* tetragonal Al2GaAs2Sb (I-4m2, tetragonal), 1.5 GPa: DFT (PBEsol) volume 24.3 Å³/atom